Simulation summary

Crystal & Case & Functional & Remark & Result \\
\hline
gaseous Al(CH3)I2 & 10 Pa in 100 Pa of N2 & unimolecular rate theory on ωB97M-V//PBE0-D3(BJ) & this method missed its lab check on main-group rates & upper-limit log10 k_tot (k_tot in s⁻¹), single-step unimolecular dissociation, all channels, 100 °C -29.8 \\
dissociation of adsorbed SiH₃CH₃ into adsorbed SiH₂CH₃ and H on the I-covered, Si-terminated Mo₃Si(110) surface (5.9 I nm⁻²) & 1.35 nm² cell & RPBE//rev-vdW-DF2 & the layer rearranges into a higher form than its reference, and a lower one may exist; getting through the layer probably has a higher barrier; it binds differently on the clean surface & change in transition-state energy from the clean surface, with both energies relative to the gas 1.71 eV \\
the reaction AlH(N(CH3)3)* → Al(N(CH3)3)* + H* on Al/Cu-terminated θ-CuAl2(101) & - & harmonic transition-state theory on rev-vdW-DF2 & this method missed its lab check on barriers & log10 k_fwd (s⁻¹) at 200 °C 10.4; log10 k_fwd (s⁻¹) at 300 °C 10.9; log10 k_fwd (s⁻¹) at 400 °C 11.2; base-10 logarithm of the per-site reverse rate constant in s⁻¹ at 300 °C and unit coverages 8.9 \\
amorphous Ga-Zn-O with Ga:Zn = 1:5 & O atom (neighbours Ga at 1.85 Å (which has 4 O), Zn at 1.91 Å (4 O), Zn at 1.93 Å (4 O)), defect-free, quenched sample 2, 1 eV broadening, energy scale calibrated to ZnO's measured peak & r2SCAN with a full core hole & not checked against measurements; a learned potential made the glass & O K-edge XAS peak cross-section (1st of 3 peaks) 1.05 Mb; O K-edge absorption cross section at the 2nd of 3 peaks 1.05 Mb; peak absorption cross section σ_peak at the oxygen K edge (3rd peak out of 3) 0.52 Mb \\